Computed values

1. Hf3VFe4 (P4/mmm): r2SCAN reflectance (450 nm) 48 %, reflectance (550 nm) 51 %, reflectance (633 nm) 52 %, reflectance (650 nm) 53 %